DFT results

Task: estimate the HSE06 result for Fe2OCl4 [C2/m].
Answer: ΔE_f -1.24 eV/atom

Task: estimate the r2SCAN result for half-Heusler LiMgBi.
Answer: ΔE_f -0.36 eV/atom

Task: estimate the r2SCAN result for rhombohedral KLi2Gd2As3 [R-3m].
Answer: ΔE_f -1.22 eV/atom

Q: What does r2SCAN give for La4Ni2O9 [C222]?
A: The ΔE_f is -2.80 eV/atom.

Q: What does r2SCAN give for cubic MnV2O4?
A: The ΔE_f is -2.47 eV/atom.

Q: What does r2SCAN give for hexagonal LiLaAs [P63/mmc]?
A: The ΔE_f is -1.20 eV/atom.

Q: What does r2SCAN give for orthorhombic Gd2NiSi3 [C2221]?
A: The ΔE_f is -0.84 eV/atom.

Q: What does PBE give for K2S2O7 [C2]?
A: The ΔE_f is -1.64 eV/atom.
When K2S2O7 (C2/c) is measured, the formation enthalpy is -1986.6 kJ/mol (298 K).